Calculated properties

Ga2AlP3 (#119) by revPBE -> formation energy -0.49 eV per atom